HfPtSi$_{2}$ in Pmn2$_{1}$ | PET-OMat-S (machine-learned potential) | shear modulus (Hill average) 49.89 GPa | Young's modulus (Hill average) 135.4 GPa | Poisson's ratio (Hill average) 0.357 | longitudinal speed of sound in a polycrystal 4.444 km/s | transverse speed of sound in a polycrystal 2.093 km/s | elastic Debye temperature 280.3 K
Ti$_{6}$Al$_{2}$O in Fm$\bar{3}$m, Pb-on-Ti substitution, 1/24 substitution | r2SCAN | lattice constant a 8.200 Å | mean distance from the doped site to its nearest neighbour 2.673 Å | change in volume per atom 2.150 %